Simulation summary

Crystal & Symmetry & Case & Functional & Remark & Calculated energy band gap [eV] \\
\hline
hexagonal Y₃RuAl₃Sn₂ & P6̄2m & - & HSE06 & - & 0.00 \\
tetragonal Ag₄Zn₅Al(101) surface & P4/mmm & 11.0 Å film & HSE06 & - & 0.00 \\
Ti₅MoMn₆ & - & film with its surfaces parallel to the (001) planes, about 12 Å thick ({110} on the underlying cubic axes), with Zr for the outermost Ti & PBEsol & - & 0.00 \\
rhombohedral ordered Zr₀.₇₅Ti₀.₂₅Te₂ & R3̄m & - & r2SCAN+SOC & - & 0.00 \\
tetragonal Mg₂Pt₄Pd₂B & I4/mmm & - & v2-sregTM & - & 0.00 \\
orthorhombic Mn₂ZrWO₈(010) surface & Cmmm & 3.5 Å film & HSEsol & not the ground state & 2.71 \\
monoclinic PtZn₄Ag₄ & Cm & - & LDA & - & 0.00 \\
ordered Zr₀.₅Ti₀.₅Pd & - & film with its surfaces parallel to the (110) planes, about 13 Å thick (on the ordered crystal's own axes) & HSE06 & - & 0.00 \\
rhombohedral RuCo₂Ni(112̄0) surface & R3m & 7.6 Å film & HSE06 & - & 0.00 \\
Ge₃Te₄ & - & film with its surfaces parallel to the (001) planes, about 12 Å thick, with Se for the outermost Te & PBEsol & - & 0.00 \\
TeSe2 & C2/m & sheet, 4 layers & GW (G0W0 from r2SCAN) & - & 1.09 \\
monoclinic Ba₂CaSnTe₄ & P2/m & - & HSE06 & - & 2.11 \\